At the SevenNet-0 (machine-learned potential) level, Cd2ZnPd6V3 (space group Cmmm, orthorhombic) (remark: doubtful: it relaxed to a cell whose proportions differ from the given one's by over 8%) shows a shear modulus (VRH average) of 45.81 GPa, a modulus of elasticity (Hill average) of 126.2 GPa, a highest zone-center phonon frequency of the computed cell of 246.0 1/cm, an energy of mixing ΔE_mix (reference states: VPd2Zn and VPd2Cd, both in space group P4/mmm) of 4.255 meV atom⁻¹, a Voigt-Reuss-Hill Poisson ratio ν_VRH of 0.377 and a polycrystalline longitudinal elastic wave velocity v_l of 4.917 km/s. At the Stillinger-Weber (force field) level, Zn2HgCdSe4 (space group Amm2, orthorhombic) shows a shear modulus (VRH average) of 25.69 GPa, a modulus of elasticity (Hill average) of 67.26 GPa, a Voigt-Reuss-Hill Poisson ratio ν_VRH of 0.309, a polycrystalline longitudinal elastic wave velocity v_l of 3.856 km/s, an isotropic aggregate V_S of 2.027 km/s and a Θ_D (elastic) of 230.1 K.